compound & symmetry & system & functional & bulk modulus [GPa] \\
\hline
Co4Pt5Cu & P4/mmm & - & LDA & 267 \\
Mg2CdSn3O6 & Cm & - & MACE-MPA-0+D3(BJ) (machine-learned potential) & 78 \\
RuCo$_{4}$Ni$_{3}$ & Pmmm & - & MACE-MPA-0 (machine-learned potential) & 223 \\
ordered Cd$_{0.6}$Zn$_{0.4}$Te & Cm & - & bond-order (force field) & 43 \\
SnPb$_{2}$S$_{3}$ & P-3m1 & - & LDA & 64 \\
Fe$_{4}$Co$_{3}$Ni & Pmmm & - & PET-OMat-S (machine-learned potential) & 169 \\
Sc$_{3}$Zn$_{2}$In & P4/mmm & - & GGA-PBEsol & 81 \\
Ni$_{3}$Au & P6$_{3}$/mmc & constrained to the Ni$_{3}$In lattice & r²SCAN & 161 \\